SevenNet-l3i5 (machine-learned potential) predicts that Sr₆SiGeO₂ (space group P4/mmm, #123) has a bulk modulus of 39 GPa.
MACE-MPA-0 (machine-learned potential) predicts that LiMgPtSb (space group F-43m, #216) has a bulk modulus of 79 GPa.
DFT (PBEsol) predicts that Ru₂RhAl (space group P4/mmm, #123) has a bulk modulus of 260 GPa.
vdW-DF-C09 gives CsNbS₂ (space group P-6m2, #187) a bulk modulus of 81 GPa.
SevenNet-l3i5 (machine-learned potential) gives CoNi₅In₂ (space group I4/mmm, #139) a bulk modulus of 156 GPa.
PET-OMAD-S (machine-learned potential) predicts that Y4SiGeTe2 (space group Imma) (Imma order with 62% unlike pairs) has a bulk modulus of 60 GPa.
EAM (force field) gives NiAu₂ (space group Cmcm, #63) a bulk modulus of 158 GPa.
r2SCAN meta-GGA gives WMn₂AlB₄ (space group Pmmm, #47) (on the lattice of CrMn2AlB4) a bulk modulus of 360 GPa.
r2SCAN meta-GGA gives SrPb₂N₂ (space group P-3m1, #164) a bulk modulus of 38 GPa.
PET-MAD-S 1.6 (machine-learned potential) gives CaAg₄P₂ (space group R-3m, #166) a bulk modulus of 69 GPa.
PET-MAD-S 1.6 (machine-learned potential) predicts that Cs₄Rb₂SbP (space group P-6m2, #187) (on the lattice of Cs4K2SbP) has a bulk modulus of 13 GPa.
DFT (PBEsol) gives Mn₅Au (space group P-62m, #189) a bulk modulus of 262 GPa.
MACE-MPA-0 (machine-learned potential) gives Hf4Fe3Rh (space group P4/mmm) a bulk modulus of 146 GPa.
DFT (PBEsol) gives Sc₅PdGe₄ (space group P4/mmm, #123) a bulk modulus of 93 GPa.
PET-OMat-S (machine-learned potential) gives HfPd₆Ag (space group Amm2, #38) a bulk modulus of 150 GPa.
PET-OMat-S (machine-learned potential) predicts that ZnPbTeO₆ (space group P312, #149) has a bulk modulus of 112 GPa.
PET-OMat-S+D3(BJ) (machine-learned potential) predicts that HfSnS₂Se₂ (space group P-3m1, #164) has a bulk modulus of 35 GPa.
SevenNet-l3i5 (machine-learned potential) predicts that CaBiF6 (space group P-3) (remark: doubtful) has a bulk modulus of 38 GPa.
MACE-MPA-0 (machine-learned potential) predicts that Mg₂SnGeP₄ (space group I-4, #82) has a bulk modulus of 74 GPa.
MACE-MPA-0 (machine-learned potential) gives W₂CoPt (space group Pmmm, #47) a bulk modulus of 302 GPa.
MACE-MPA-0 (machine-learned potential) gives Zn3Y2O6 (space group R3m) a bulk modulus of 122 GPa.
EAM (force field) gives Mo₂W₅ (space group R-3m, #166) (on the lattice of Ta2W5) a bulk modulus of 264 GPa.
DFT (PBEsol) predicts that CaNi₂Pd₂In₆ (space group Amm2, #38) has a bulk modulus of 95 GPa.
DFT (PBEsol) gives Ti2Cu3Al (space group Cmmm) a bulk modulus of 142 GPa.